NF3·3HF (P1) by r2SCAN+rVV10 => V/N 10.7 Å³/atom
Ge2TeI2 (#166) by HSE06 => calculated smallest valence-to-conduction band separation at the same k-point 1.67 eV